GGA-PBEsol predicts that Hf2 Nb1 Pt1 (space group Fm-3m) has a V/N of 17.9 A^3/atom.
MACE-MPA-0+D3(BJ) (machine-learned potential) predicts that La4 S3 Se3 (space group Pmc21) has a V/N of 25.8 A^3/atom.
MACE-MPA-0 (machine-learned potential) gives Al2 Hf3 Nb1 (space group P-3m1) a V/N of 18.9 A^3/atom.
LDA predicts that Al1 Ge1 (space group P-1) has a V/N of 20.7 A^3/atom.
optB86b-vdW predicts that C1 Ru3 Ti1 (space group Pm-3m) has a V/N of 12.8 A^3/atom.
HSE gives Ni2 Sc1 Si2 (space group I4/mmm) a V/N of 13.7 A^3/atom.
rVV10 predicts that As4 O2 S1 Se3 (space group P1) has a V/N of 22.1 A^3/atom.
PET-OMat-S (machine-learned potential) gives MgHfZnGa (space group Pmmm) a V/N of 17.8 A^3/atom.
HSE predicts that CsOsF6 (space group R-3m) has a V/N of 19.8 A^3/atom.
r²SCAN predicts that Al5 Pt1 (space group P-3m1) has a V/N of 15.7 A^3/atom.
MS-B86bl predicts that Pt1 Ru1 Sc1 Zr1 (space group F-43m) has a V/N of 17.5 A^3/atom.
r²SCAN gives Hf3SnO8 (space group I-42m) a V/N of 11.2 A^3/atom.